{"formula": "TiSi", "sg": "Pnma", "case": "V_Ti–C complex, C next to 2 Si and 3 Ti, including the vacancy's formation, C taken from CH4 with release of H2, removed Ti referred to the pure element", "xc": "r2SCAN+rVV10 on rescaled r2SCAN geometries", "remark": "not checked against measurements", "solution energy without ZPE correction [eV]": 5.89, "solution energy including r2SCAN zero-point energy [eV]": 5.33}
{"formula": "a free-standing (-111) film of 6 cation layers cut from monoclinic (P21/c) Hf0.5Zr0.5O2", "case": "Hf and Zr in alternate planes, bare, doped with 2 N for O and 1 O vacancy per 44 Å² cell, dopants in the outermost cation layer", "xc": "one-shot HSE06 on r2SCAN+rVV10 orbitals and geometries", "remark": "the same calculation in r2SCAN+rVV10 missed its lab check", "segregation energy (mid-slab reference, negative values favourable) [eV per N]": -0.465}
{"formula": "gaseous RhClBr", "case": "name: bromochlororhodium", "xc": "B2GP-PLYP-D3(BJ)//ωB97X-D3(BJ)", "ΔE_elec (doublet − quartet) [eV]": 0.32}
{"formula": "MoF6 adsorbed on bare amorphous InGaZnO4", "case": "coverage 0.86 per nm², intact", "xc": "r2SCAN+rVV10", "remark": "partly dissociated, with a bond stretched by over 18%; one small patch, and a learned potential made the glass; a bond of the surface opens", "closest bonding distance of adsorbate F to surface Zn [angstrom]": 2.18, "closest bonding distance of adsorbate F to surface Ga [angstrom]": 1.83, "closest bonding distance of adsorbate Mo to surface O [angstrom]": 1.77, "maximum adsorption-induced Mo–F bond length change [angstrom]": 0.456}
{"formula": "α-cristobalite SiO2(101) with 4.9 single silanols per nm²", "case": "O atom (in C2H6GaO3; bonded to 2 O) of the adsorbed product of the step O-GaMe2* + O3 → O-GaMe(CH2-OOOH)* (earlier: GaMe3 binds at O-H and loses Me as CH4), coverage 0.61 per nm²", "xc": "PBEsol ΔSCF on r2SCAN+rVV10 geometries", "remark": "not checked against measurements; the product may have lower forms; less sure, as electrons probably drifted into a level that the hole pulls down", "core-level O 1s binding-energy shift (relative to O bonded to 2 O in gaseous O3) [eV]": -6.95}
{"formula": "thermal-mode ALD of CoSi, step 1 CoCl₂, step 2 SiHCl₃, step 3 H₂, on the CoSi(100) growth surface with both Co and Si in the terminating layer", "case": "doses: 10 Pa for 2 s then 100 Pa for 10 s then 100 Pa for 10 s, with 5 s purges", "xc": "a mean-field microkinetic model on rev-vdW-DF2 (worse than guessing on published processes)", "remark": "this model missed its lab check; growth from the precursor alone may be false; some by-products' volatility is assumed; self-limited growth; growth may be false, as a reactant would probably just condense", "net Co deposition per ALD cycle at 200 °C [atoms/nm²]": 4.2, "net Si deposition per ALD cycle at 200 °C [atoms/nm²]": 4.1}
{"formula": "CH₃C(C)NC_ads on nickel (111)", "xc": "rev-vdW-DF2", "adsorbate net charge from Bader charge analysis [e]": -0.75, "adsorption-induced work function change at a coverage of one adsorbate per 0.85 nm² [eV]": -0.44, "maximum harmonic vibrational wavenumber of the adsorbate [1/cm]": 3045}
{"formula": "clean Cu(111)", "case": "MoOCl4 adsorbed, 0.88 nm² cell", "xc": "rev-vdW-DF2//r2SCAN+rVV10", "remark": "this method missed its lab check on desorption", "energy of molecular adsorption, with negative values meaning bound [eV]": -2.18}